HgAs2O6 [P-31m] by r2SCAN+rVV10 => calculated least direct gap 2.29 eV
Cd3 Cl6 Se2 Zr1 [P2] by r²SCAN => mean electron mass 0.41 m_e
Br3 La3 Si1 [Pm-3m] by r²SCAN => phonon-limited resistivity at 300 K 42 μΩ cm
As1 Ir1 Se1 [P213] by r²SCAN => energy of formation -0.6 eV/atom
Ga1 Li3 Pd1 [R3m], wavelength: 633, thickness: 10 by PBEsol, from the optical spectrum => plasma energy of the free electrons 5.64 eV
Cs1 F3 In1 [Fm-3m] by r2SCAN+rVV10 => volume 20 Å³/atom
N13 Si10 [P-6] by an independent-particle absorption spectrum (r2SCAN+rVV10, shifted to HSE06's gap) => birefringence at 589 nm 0.009, refractive index at 589 nm 2.04, calculated height of the onset of absorption above the band gap 0.30 eV
Bi1 Pt1 Sb1 [P213] by r2SCAN, from the optical spectrum => plasma energy of the free electrons 2.27 eV
Ca2 Cd1 P2 [Cmc21] by r²SCAN => static permittivity 16
B2 Cu2 Se5 Zn1 [C2] by r²SCAN => electronic permittivity by r2SCAN 8.59
O4 Th1 Ti1 [P21/c] by r²SCAN => density 7.56 g/cm³, energy above competing phases 37 meV/atom, cohesive energy 7.39 eV/atom
LaCoSi3 [I4mm] by phonons alone in r2SCAN, at 300 K => mean free path of electrons at 300 K in r2SCAN 7.1 nm